Calculations on Zn3Al3Si2TaO14 (P321) with r2SCAN (remark: doubtful) yield a hole conductivity effective mass (directional harmonic mean) of 5.716 m₀. Calculations on ZnGa2SnO6 (R3) (uniaxial strain ε = +2% along [11-20]) with PBEsol yield a hole conductivity effective mass (directional harmonic mean) of 1.897 m₀, an E_strained − E_unstrained of 2.831 meV/atom and a uniaxial normal stress (compression negative) of 4.499 GPa. With r2SCAN+D3(BJ)-ATM, we obtain for C6HCl2N3O6 (C2) (under 1.5 GPa pressure) (remark: doubtful) a hole conductivity effective mass (directional harmonic mean) of 4.136 m₀. With AK13, we obtain for r-BN (strained +4.5% in shear between [1-100] and [11-20]) (remark: doubtful) a hole conductivity effective mass (directional harmonic mean) of 1.101 m₀. With r2SCAN+SOC, we obtain for AgAlS2 (Pna21) (uniaxial strain ε = +1.5% along [001]) (remark: doubtful) a hole conductivity effective mass (directional harmonic mean) of 1.100 m₀. With rev-vdW-DF2, we obtain for BrI (Cmcm) (ε_biax = -1% in the (001) plane) (remark: doubtful: it relaxed to a cell whose proportions differ from the given one's by over 8%) a hole conductivity effective mass (directional harmonic mean) of 2.486 m₀, an E_strained − E_unstrained of 0.518 meV/atom and an average in-plane stress (tensile positive) of -0.145 GPa. Calculations on AlGaS2Te (Pmm2) (strained +1.5% in shear between [100] and [001]) with TM yield a hole conductivity effective mass (directional harmonic mean) of 2.030 m₀. Calculations on GaAsO4 (P21/c) (in the ScAsO4 lattice) with TASK yield a hole conductivity effective mass (directional harmonic mean) of 1.537 m₀. Calculations on Cd2Zn5S7 (R3m) with PBEsol yield a hole conductivity effective mass (directional harmonic mean) of 0.522 m₀. Calculations on LiMgFeO3 (Imm2) with r2SCAN-L (remark: doubtful) yield a hole conductivity effective mass (directional harmonic mean) of 1.614 m₀. Calculations on HgBH5 (C2/c) with HSE06 (remark: doubtful) yield a hole conductivity effective mass (directional harmonic mean) of 0.811 m₀. With HSE06, we obtain for Sn2ZrPbO6 (P4mm) (remark: doubtful) a hole conductivity effective mass (directional harmonic mean) of 0.731 m₀. With SCAN, we obtain for Na2Li2ZrS2O2 (C2/m) a hole conductivity effective mass (directional harmonic mean) of 0.668 m₀. Calculations on RbKCu4Cl4I2 (Pm) with optB88-vdW (remark: doubtful) yield a hole conductivity effective mass (directional harmonic mean) of 3.019 m₀. With PBEsol, we obtain for SbInO3 (Pnma) a hole conductivity effective mass (directional harmonic mean) of 1.703 m₀ and a median energy of optical excitations of 5.721 eV. Calculations on ordered WS0.75Se1.25 (Pm) (ε_biax = -1.6% in the (001) plane) with r2SCAN+D3(BJ) yield a hole conductivity effective mass (directional harmonic mean) of 0.830 m₀, an E_strained − E_unstrained of 8.742 meV/atom and an average in-plane stress (tensile positive) of -4.513 GPa. With HSE06, we obtain for K2CuC2O6 (Fdd2) (at 6 GPa) (remark: doubtful: the result may have an error that comes from the set-up or the analysis) a hole conductivity effective mass (directional harmonic mean) of 3.859 m₀. Calculations on C14H8Fe2N6O4S4 (P-1) (under 6 GPa pressure) with r2SCAN+D3(BJ) (remark: doubtful) yield a hole conductivity effective mass (directional harmonic mean) of 1.754 m₀. Calculations on Ag3NbO4 (I-42m) with AM05 yield a hole conductivity effective mass (directional harmonic mean) of 1.665 m₀. With optPBE-vdW, we obtain for C10H4F2O2Se (Pnma) a hole conductivity effective mass (directional harmonic mean) of 5.875 m₀. With PBEsol+D3(BJ), we obtain for MgLi2SnS4 (I-42m) (remark: doubtful) a hole conductivity effective mass (directional harmonic mean) of 0.676 m₀. With r2SCAN, we obtain for In2O3 (Pbcn) (+2.4% shear strain between [001] and [010]) (remark: doubtful) a hole conductivity effective mass (directional harmonic mean) of 2.388 m₀. Calculations on SrCa2Ga4O9 (R32) with PBEsol (remark: doubtful) yield a hole conductivity effective mass (directional harmonic mean) of 1.651 m₀. Calculations on brownmillerite Sr2In2O5 (ε_biax = +1.6% in the (100) plane) with PBEsol (remark: doubtful) yield a hole conductivity effective mass (directional harmonic mean) of 0.783 m₀. With LDA, we obtain for ordered Cd0.75Zn0.25Se (R3m) a hole conductivity effective mass (directional harmonic mean) of 0.161 m₀, a polycrystalline shear modulus in the Voigt-Reuss-Hill approximation of 15.27 GPa, a Young's modulus (Voigt–Reuss–Hill average) of 42.56 GPa, a C11 of 91.10 GPa and a C12 of 53.98 GPa. With r2SCAN, we obtain for MgSc2Se2S2 (C2) a hole conductivity effective mass (directional harmonic mean) of 2.182 m₀, a polycrystalline shear modulus in the Voigt-Reuss-Hill approximation of 10.02 GPa, a Young's modulus (Voigt–Reuss–Hill average) of 26.81 GPa, a Poisson's ratio (Voigt–Reuss–Hill average) of 0.338 and a longitudinal sound velocity v_l (polycrystalline) of 3.778 km/s. With mBEEF, we obtain for ScIn6GaN8 (P3m1) a hole conductivity effective mass (directional harmonic mean) of 0.312 m₀ and a median energy of optical excitations of 5.329 eV. Calculations on PbSrInSbO6 (F-43m) with LDA (remark: doubtful) yield a hole conductivity effective mass (directional harmonic mean) of 1.234 m₀. Calculations on C10H11NTe (P-1) (under 4 GPa pressure) with r2SCAN+D3(BJ) (remark: doubtful) yield a hole conductivity effective mass (directional harmonic mean) of 1.658 m₀. Calculations on Mo3S4Se2 (Cm) (+1.5% biaxial strain in the (001) plane) with OFR2 yield a hole conductivity effective mass (directional harmonic mean) of 0.875 m₀. With MVS, we obtain for Ga2SSeTe (Pm) (remark: doubtful) a hole conductivity effective mass (directional harmonic mean) of 0.509 m₀. With LDA, we obtain for LaLuO3 (P3m1) a hole conductivity effective mass (directional harmonic mean) of 1.155 m₀.